monoclinic zirconium(IV) oxide, Cu substitutional on Zr, charge 0, spin 1/2, about C1 symmetry, nucleus: Zr with 7 O at 2.05 to 2.28 Å, 2.11 Å from the atom with the most spin by PBEsol on HSE06 geometries (remark: hardly checked against measurements for such a metal; the isotropic part lacks core polarization) -> b(⁹¹Zr) (axial hf coupling, A∥ = a + 2b) 0.34 MHz